Simulation summary

Co2(CO)6(HC≡CtBu) adsorbed on the clean Cu(111) surface, not dissociated, surface concentration 0.67E14 cm-2; r2SCAN+rVV10 (remark: partly dissociated, with a bond stretched by over 18%); largest Co-Co bond length change upon adsorption 1.830 Å; maximum change in Co–C bond length upon adsorption 1.353 Å; largest C-C bond length change upon adsorption 0.084 Å